Compound	Case	Functional	Remark	Base-10 logarithm of the equilibrium fractional coverage of the intact adsorbate at 250 °C, without reactions
amorphous SiO2 with 4.1 OH per nm²	methoxytrimethylsilane adsorbed, 1.45 nm² cell, gas at 10 Pa	transition-state theory on rev-vdW-DF2//r²SCAN+rVV10	not checked against measurements; one patch of a glass that a learned potential made; the slab has a lower form	-5.4